Simulation summary

formula & space group & case & theory & result \\
\hline
SBr3 & Cm & - & r2SCAN+D3(BJ) & calculated minimum vertical band gap 1.362 eV \\
Hf2ZrSn2S10 & P-3m1 & constrained to the Hf2ZrSn2Se10 lattice & DFT (r2SCAN) & calculated minimum vertical band gap 1.943 eV \\
TaCo2Ni & I-4m2 & under +1.5% shear between [100] and [001] & DFT (r2SCAN) & mean density of states in a window of roughly ±0.2 eV centred on E_F 0.501 states/eV per atom; mean Fermi velocity ⟨v_F⟩ 3.761 10⁵ m/s; spin polarisation in the vicinity of the Fermi level -33.92 %; maximum site-projected spin moment 1.411 μ_B; strain energy per atom 1.262 meV/atom; shear stress σ_s 2.215 GPa \\
MnGeF4 & R-3m & - & r2SCAN+rVV10 & average volume per atom 12 Å^3/atom \\